DFT results

We ran r2SCAN+rVV10 on CaYBiSe₄ [No. 10] and found that its magnetic moment is 0.0 μB/atom.
When BaGa₂Te₄ [No. 97] is calculated with r2SCAN+rVV10, the magnetic moment is 0.0 μB/atom.
We ran r2SCAN+rVV10 on ordered Hf₀.₇₅Zr₀.₂₅O₂ [No. 121] and found that its magnetic moment is 0.0 μB/atom.
We ran r2SCAN+rVV10 on InGeSe₃ [No. 162] and found that its magnetic moment is 0.0 μB/atom.
When Mn₅Ir [No. 65] is calculated with r²SCAN (remark: the magnetic order is undecided), the magnetic moment is 0.5 μB/atom.
When fluorite-type AuGa₂ is calculated with r²SCAN, the magnetic moment is 0.0 μB/atom.
We ran r2SCAN+U on LiV₂O₅ [No. 31] and found that its magnetic moment is 0.0 μB/atom.
We ran r²SCAN on Ti₃P [No. 86] and found that its magnetic moment is 0.0 μB/atom.
We ran r²SCAN on Cu₂ZrSn [No. 225] and found that its magnetic moment is 0.0 μB/atom.
When Sr(OH)F (strontium hydroxyfluoride) [No. 11] is calculated with r²SCAN, the magnetic moment is 0.0 μB/atom.
When Ti₃TaGe₂C₂ [No. 156] is calculated with r²SCAN, the magnetic moment is 0.0 μB/atom.
When As₂TeS₂ [No. 5] is calculated with r2SCAN+rVV10, the magnetic moment is 0.0 μB/atom.
When Ca5Al2 [R-3m] is calculated with r²SCAN, the magnetic moment is 0.0 μB/atom.
We ran r²SCAN on CuAu-ordered Ga2SbAs [P-4m2] and found that its magnetic moment is 0.0 μB/atom.
We ran r2SCAN+U on NiTeO₃ (nickel tellurite) [No. 62] and found that its magnetic moment is 0.0 μB/atom.
We ran r²SCAN on ordered CdTe₀.₂Se₀.₈ [No. 156] and found that its magnetic moment is 0.0 μB/atom.
When Ti₁₀FeSb₅ [No. 97] is calculated with r²SCAN, the magnetic moment is 0.0 μB/atom.
When La₂NF [No. 166] is calculated with r²SCAN, the magnetic moment is 0.0 μB/atom.
When Nb6PdPt [Pm-3] is calculated with GGA-PBEsol, the magnetic moment is 0.0 μB/atom.
When C14 TiZn₂ [No. 194] is calculated with revTPSS, the magnetic moment is 0.4 μB/atom.
When ordered CdTe₀.₂S₀.₈ [No. 119] is calculated with r2SCAN+rVV10, the magnetic moment is 0.0 μB/atom.
We ran r²SCAN on WMn₂B₄ [No. 71] and found that its magnetic moment is 0.6 μB/atom.
We ran r²SCAN on Mg₂HgZnS₄ [No. 121] and found that its magnetic moment is 0.0 μB/atom.
When Ca₄AsI₅ [No. 12] is calculated with r²SCAN, the magnetic moment is 0.0 μB/atom.
When BaCaZr2O6 [Imm2] is calculated with r²SCAN, the magnetic moment is 0.0 μB/atom.
We ran r²SCAN on MgPdAu₄ [No. 12] and found that its magnetic moment is 0.0 μB/atom.
We ran r2SCAN+rVV10 on SrBi2Mo4O16 [C2/c] and found that its magnetic moment is 0.0 μB/atom.
When A15 V3Pd [Pm-3n] is calculated with r²SCAN, the magnetic moment is 0.0 μB/atom.
When GaF₃ (gallium fluoride) [No. 167] is calculated with r²SCAN, the magnetic moment is 0.0 μB/atom.
When Li₂BaSiS₄ [No. 121] is calculated with r²SCAN, the magnetic moment is 0.0 μB/atom.
When NiAsO₃ [No. 162] is calculated with HSE06, the magnetic moment is 0.0 μB/atom.
We ran r²SCAN on Sr₂Sn [No. 62] and found that its magnetic moment is 0.0 μB/atom.